First-principles data

- Sc₅Au₄In (101) surface (P4/mmm), 9.9 Å thick film: r2SCAN+SOC work function 3.79 eV
- Y₄Zn₃Sn (10-10) surface (R-3m), 4.4 Å thick film: HSEsol work function 3.32 eV
- Ra₂AuO₃ (100) surface (Immm), 7.7 Å thick film: r²SCAN work function 1.98 eV
- WMo₄Si₃ (101) surface (I4/mcm), 8.7 Å thick film: r²SCAN work function 4.44 eV
- ordered TiS₀.₅Te₁.₅ (Pm), 2D sheet, 1L: r2SCAN+D3(BJ) (remark: doubtful) work function 5.01 eV
- MoSn₅ (100) surface (I4/mcm), 10.7 Å thick film: r²SCAN work function 4.47 eV
- IrZn₈ (100) surface (I4/mmm), 12.2 Å thick film: HSE work function 3.86 eV
- Mg4GaSn5 (P4/mmm), (110) surface, 9.4 Å film: r²SCAN work function 4.00 eV
- Au2SnBi (Pmmn), (100) surface, 6.6 Å film: HISS+SOC work function 4.51 eV
- PtCu₂ (001) surface (I4₁/amd), 22.3 Å thick film: r2SCAN+SOC work function 5.25 eV
- Cu3Ge (I4/mmm), (100) surface, 14.7 Å film: HISS work function 4.68 eV; vs expt.: Cu3Ge (ε1, orthorhombic, Pmmn): work function = 4.47 eV (film, epitaxial on c-plane sapphire, average, calibrated against HOPG, KPFM)
- Ta₂SnSe₄ (100) surface (Imm2), 8.5 Å thick film: HISS work function 4.47 eV
- Y₆Bi₃TeSe₂ (010) surface (C2/m), 12.8 Å thick film: r²SCAN work function 3.20 eV
- TaPd (110) surface (P4/mmm), 3.9 Å thick film: DFT-LDA work function 4.48 eV
- V₃W₂Al (101) surface (P4/mmm), 11.7 Å thick film: r2SCAN+D3(BJ) work function 3.75 eV
- Ni₂TlSe₂ (101) surface (I4/mmm), 7.3 Å thick film: rVV10 work function 4.90 eV
- ZrIn₂Ga (100) surface (I4/mmm), 8.2 Å thick film: mTASK (remark: doubtful: the run may have ended in a false, metastable or unconverged electronic or spin state) work function 3.84 eV
- PuNiC₂ (010) surface (Amm2), 4.5 Å thick film: rVV10 work function 3.65 eV
- ScPd5Zn4 (P4/mmm), (110) surface, 6.7 Å film: r²SCAN work function 4.48 eV
- SrMgPd₂Ga (100) surface (I-4m2), 8.4 Å thick film: mBEEF work function 3.63 eV
- Pd₂Ag₇ (10-10) surface (P-31m), 8.5 Å thick film: DFT-LDA work function 4.44 eV
- Hf₃Rh₂PdAl₃ (10-10) surface (P-62m), 6.2 Å thick film: GGA-PBEsol work function 4.04 eV
- Nb₅IrRh₄ (110) surface (P4/mmm), 8.0 Å thick film: HSE work function 4.36 eV
- V₂MoB₄ (100) surface (Immm), 7.5 Å thick film: OFR2 work function 4.59 eV